## gas-phase reaction [GaMe2(OMe)]2 → 2 GaMe2(OMe)
a collision-limit estimate on CCSD(T)//PBE0-D3(BJ) results
remark: not checked against measurements
upper limit of log10 k∞ (k∞ in s⁻¹) at 200 °C: -1.2
upper limit of log10 k∞ (k∞ in s⁻¹) at 300 °C: 2.4
upper limit of log10 k∞ (k∞ in s⁻¹) at 400 °C: 4.9

## Pca2_1 HfO2 (001) slab in vacuum (6 cation layers), polar axis ∥ c, HCl coverage of 1 per 26 Å² cell on each face, face signs from as-cut P
one-shot HSE06 on r2SCAN+rVV10 orbitals and geometries results
remark: not checked against measurements; the film left that phase as it relaxed, and what it became depends on the search; rough, as the bare film leaves this phase
total-energy change on adsorption per HCl added to the pristine slab (negative if stabilizing): -1.817 eV

## 4H-silicon carbide, substitutional B on the C site complexed with Si on the C site (B_C–Si_C), 4H, q = +1, C1 defect symmetry
HSE06 at r2SCAN's lattice results
average B–Si bond length over 3 bonds to the defect B: 1.943 Å

## reaction FSO3H(g) → SO2(OH)(g) + F(g), parent molecule: fluorosulfonic acid
CCSD(T)//ωB97X-D3(BJ) results
remark: not checked against measurements
bond strength (BDE, 0 K): 4.57 eV

## amorphous indium gallium zinc oxide with an atomic ratio of In:Ga:Zn = 2:1:3, O atom (neighbours Ga at 1.93 Å (which has 4 O), Zn at 2.02 Å (3 O), Zn at 2.13 Å (4 O), In at 2.14 Å (5 O); 2.79 Å from the defect) at an O vacancy holding one H (charge +1; as H on metal; the missing O was bonded to 1 In, 1 Ga and 2 Zn; nearest metals Ga at 1.8 Å, Zn at 2.0 Å, Zn at 2.4 Å, In at 2.6 Å and Zn at 3.5 Å)
DFT-r2SCAN results
remark: such values missed their lab check; a learned potential made the glass
NQCC C_Q for ¹⁷O: 4.42 MHz
quadrupolar asymmetry: 0.85

## reaction WH2Cp2* + H* → WH2(Cp)* + CpH* on W(110)
harmonic transition-state theory on r2SCAN+rVV10//rev-vdW-DF2 results
remark: the same calculation in rev-vdW-DF2 missed its lab check on barriers; the barrier may be far too high, as the path may not begin at the reactant's lowest pose; only an estimate, as no saddle converged
200 °C forward rate constant per site at unit coverages, log10(k/s⁻¹): -5.1
300 °C forward rate constant per site at unit coverages, log10(k/s⁻¹): -2.0
400 °C forward rate constant per site at unit coverages, log10(k/s⁻¹): 0.2
log₁₀(k_−1/s⁻¹), reverse step, per site with θ = 1 for each reacting adsorbate, T = 300 °C: 0.8

## β-silicon nitride (P63/m), substitutional Sn on the Si site (Sn_Si), net charge -1, electron spin 1/2, roughly Cs local symmetry
DFT-HSE06 results
remark: this charge is never the stable one
total spin-up minus spin-down population of the N atoms: 0.54 electrons
total spin-up minus spin-down population of the Si atoms: 0.05 electrons
total spin-up minus spin-down population of the Sn atoms: 0.41 electrons

## amorphous In-Ga oxide (In:Ga = 3:1), O atom (bonded to 2 In and 2 Ga; to 1 In and 2 Ga without the defect; 2.70 Å from the defect) at an O vacancy holding one H (charge +1; as H on metal; the missing O was bonded to 3 In and 1 Ga; nearest metals Ga at 1.8 Å, In at 2.3 Å, In at 2.4 Å, In at 2.8 Å and In at 3.7 Å)
DFT-r2SCAN results
remark: such values missed their lab check; a learned potential made the glass
NQCC C_Q for ¹⁷O: -4.04 MHz
quadrupolar asymmetry: 0.59

## Mo at the Σ11 (113)[1-10] symmetric tilt grain boundary in fcc Cu, dopant on Cu site, 3.14 dopant atoms/nm²
r2SCAN + Landauer transport results
remark: this method missed its lab check on pure metals' clean boundaries; what a magnetic solute adds depends strongly on the functional; the functionals differ on the solute's moment; may not be converged
increase in resistance-area product over the clean boundary: 0.801 fΩ m²
areal resistance: 0.866 fΩ m²
mean reflection coefficient for electrons: 49.5 %
Landauer conductance divided by cross-sectional area: 0.5716 ×10¹⁵ S/m²

## gaseous Si(NiPr2), name: (diisopropylamido)silicon
binary-encounter-Bethe (BEB) theory on Hartree-Fock orbitals with an ωB97M-V threshold results
remark: not checked against measurements
peak total electron-impact ionisation cross-section: 21.6 Å²
electron energy at the peak of the ionisation cross section: 70 eV

## reaction Ti(CH3CH(CH3)O)2* → Ti(CH3CH(CH3)O)(CH3C(CH3)O)* + H* on Al-terminated γ-TiAl(110)
rev-vdW-DF2 results
remark: the barrier may be too low, as DFT didn't follow the whole path
length of the breaking C-H bond in the transition state: 1.60 Å
imaginary frequency of the transition state (magnitude, rigid slab): 871 cm⁻¹
net adsorbate charge at the transition state from Bader analysis: -0.96 e
ZPE(TS) − ZPE(reactant state): -0.16 eV

## Mg substituting for Ru at the Σ5 (310)[001] symmetric tilt grain boundary in CsCl-type RuAl, substituting for Ru 2.5 Å from the boundary plane, one solute atom per 0.84 nm²
DFT-r2SCAN results
remark: not checked against measurements
E_seg relative to a substitutional site in bulk RuAl (negative if bound): 0.31 eV

## a free-standing (001) film of 6 cation layers cut from anatase (I41/amd) TiO2, 2×2 cell, with 6 HF taken up on each face per 57 Å² cell
LDA on r2SCAN+rVV10 geometries results
remark: not checked against measurements
surface energy σ (mean of both faces, relative to the crystal and free HF at 0 K): -1.51 J/m2
total-energy change on adsorption per HF added to the pristine slab (negative if stabilizing): -1.684 eV

## perovskite superlattice with SrTiO3 and BaTiO3 layered parallel to the (110) plane, period of 3 + 1 cation planes, relaxed to zero stress
HSE06 on r2SCAN+rVV10 geometries results
remark: not checked against measurements
formation energy relative to 0.75 perovskite SrTiO3 + 0.25 perovskite BaTiO3: 17.7 meV per formula unit

## P(SH) + SH dissociation channel of the isolated P(SH)2 molecule
B2GP-PLYP-D3(BJ)//ωB97X-D3(BJ) results
remark: not checked against measurements; a ground state's spin is unsure
bond strength (BDE, 0 K): 2.70 eV

## gas-phase dissociative ionization e⁻ + SiMe2Et → SiMeEt + CH3⁺ + 2 e⁻
r2SCAN-D4//ωB97X-D3(BJ) results
remark: not checked against measurements
0 K thermochemical limit for the reaction: 12.94 eV

## Cu-for-W substitution at the (103)[010] symmetric tilt grain boundary in WSi2 with the C11b structure, solute replacing W at 2.0 Å from the GB plane, coverage of 1 atom per 1.00 nm²
DFT-r2SCAN results
remark: not checked against measurements
E_seg relative to a substitutional site in bulk WSi2 (negative if bound): -0.88 eV

## amorphous In-Ga-Zn oxide (In:Ga:Zn = 1:3:6), Zn atom (neighbours O at 1.88, 1.88 and 1.90 Å; nearest metal Zn at 2.80 Å; 1.69 Å from the defect) at an O vacancy holding one H (charge 0; as H on metal; the missing O was bonded to 1 Ga and 3 Zn; nearest metals Zn at 1.6 Å, Zn at 1.7 Å, Zn at 1.8 Å, Zn at 3.5 Å and Zn at 3.5 Å)
HSE06 on r2SCAN geometries results
remark: a learned potential made the glass; this form is never the stable one in HSE06
s contribution to the local spin moment in the PAW sphere: -0.001 electrons
p-orbital spin population in the atom's PAW sphere: 0.008 electrons
atomic d spin population ρ_d within the PAW radius: 0.012 electrons

## freestanding ZrO2 membrane with (001) faces and 8 cation layers, derived from the monoclinic P21/c polymorph, nothing adsorbed on either face
HSE06 on r2SCAN+rVV10 geometries results
remark: not checked against measurements; the k-mesh can miss a band edge
mean electron affinity χ of the two faces, referenced to the bulk conduction band minimum: 3.09 eV

## gas-phase reaction Te(SiMe3)2 + H2O → Te(SiMe3)(OH) + SiHMe3
PBE0-D3(BJ) results
absolute wavenumber of the transition state's imaginary normal mode: 1611 cm⁻¹
O-H distance of the breaking bond at the TS: 1.231 Å
Te-Si distance of the breaking bond at the TS: 3.089 Å
d_TS(Si-H), forming bond: 1.841 Å
d_TS(Te-O), forming bond: 2.203 Å

## monoclinic P21/c Hf0.5Zr0.5O2 doped with 12.5% Ce on the cation sites, in-plane lattice fixed to the polar phase's (001) plane at 0% biaxial strain, most stable orientation of this phase, one Hf14Zr14Ce4O64 special quasirandom structure
DFT-r2SCAN results
remark: not checked against measurements
smallest pseudocubic lattice constant: 5.105 Å
intermediate pseudocubic lattice parameter: 5.305 Å
long-axis lattice parameter of the pseudocubic cell: 5.347 Å

## arsenic-substituted Al0.75Sc0.25N in the wurtzite structure at an anion-site concentration of 8.33%, cell and ions relaxed to zero stress, single Al36Sc12N44As4 SQS cell
DFT-HSE06 results
remark: this method missed its lab check
theoretical VBM–CBM gap (counting any defect levels): 2.46 eV

## SiGe (F-43m), recoiling Ge atom, bonded to 4 Si, 144-atom cell at 0 K, kicked about 3° off [111], 68° from pointing at a bonded neighbour, on a line that passes 2.1 Å from the Si atom 4.1 Å ahead
r2SCAN molecular dynamics results
remark: not checked against measurements
stored defect energy after relaxation (13.1 eV PKA): 7.09 eV
stored defect energy after relaxation (14.3 eV PKA): 7.09 eV

## gas-phase dissociation LaCl3(OMe2) → LaCl2(OMe2) + Cl
PBE0-D3(BJ)//ωB97X-D3(BJ) results
remark: not checked against measurements
bond strength (BDE, 0 K): 5.48 eV